Crystal & Symmetry & Theory & Remark & Direction-averaged hole mass m_h (harmonic mean) [m₀] \\
\hline
Ag₂Sc₂S₃Se & C2, no. 5 & AK13 & doubtful & 1.713 \\